quartz (O₂Si) (#154), P replacing O (P_O), overall spin moment 1 μB when the defect charge is +2, 2 μB when it is +1, metastable arrangement when it is +1; DD-r²SCAN (remark: it has rearranged away from the named sites; such values missed their lab check); reorganization energy in charge state +2, from the optimized geometry of charge state +1: 1.89 eV; reorganization energy in charge state +1, from the optimized geometry of charge state +2: 3.59 eV
monoclinic HfO₂ (#14), Na replacing Hf (Na_Hf), overall spin moment 1 μB when the defect charge is 0, 0 μB when it is -1, metastable arrangement when it is 0; r2SCAN meta-GGA (remark: from an extrapolated curve; such values missed their lab check); reorganization energy in charge state 0, from the optimized geometry of charge state -1: 1.02 eV; dimensionless Huang–Rhys coupling constant S for the defect relaxing in charge state 0 from its charge -1 geometry: 33
Si, Zn interstitial (Znᵢ), total magnetic moment 1 μB for q = +1 and 0 μB for q = 0; r2SCAN meta-GGA (remark: such values missed their lab check); reorganization energy in charge state +1, from the optimized geometry of charge state 0: 0.01 eV; dimensionless Huang–Rhys coupling constant S for the defect relaxing in charge state +1 from its charge 0 geometry: 0.28; effective phonon energy ħΩ in charge state +1, along the +1/0 configuration coordinate: 34 meV; reorganization energy in charge state 0, from the optimized geometry of charge state +1: 0.01 eV; dimensionless Huang–Rhys coupling constant S for the defect relaxing in charge state 0 from its charge +1 geometry: 0.28; effective phonon energy ħΩ in charge state 0, along the +1/0 configuration coordinate: 34 meV
β-N₄Si₃, Au interstitial (Auᵢ), total magnetic moment 0 μB for q = +1 and 1 μB for q = 0; HSE06 hybrid DFT (remark: such values missed their lab check); reorganization energy in charge state +1, from the optimized geometry of charge state 0: 0.93 eV; dimensionless Huang–Rhys coupling constant S for the defect relaxing in charge state +1 from its charge 0 geometry: 14; effective phonon energy ħΩ in charge state +1, along the +1/0 configuration coordinate: 58 meV; reorganization energy in charge state 0, from the optimized geometry of charge state +1: 1.00 eV; dimensionless Huang–Rhys coupling constant S for the defect relaxing in charge state 0 from its charge +1 geometry: 15; effective phonon energy ħΩ in charge state 0, along the +1/0 configuration coordinate: 57 meV